Computed values

crystal; symmetry; system; functional; result
Se; Pmma, no. 51; ε_biax = +2.4% in the (100) plane, all other strains zero; r2SCAN+D4; N(E) within ~0.2 eV of EF 0.492 states/eV per atom
Rb2O6IBr; R3m, no. 160; under biaxial strain of +0.5% in the (10-10) plane; GGA-PBEsol; mean atomic volume 18.1 A^3/atom
Pt2IrAg; C2/m, no. 12; -; GGA-PBEsol; "N(E) within ~0.2 eV of EF 1.356 states/eV per atom; average band velocity magnitude at EF 2.743 10⁵ m/s"
spinel ZnNi2O4; -; -; GGA-PBEsol; net spin moment 0.29 μ_B/atom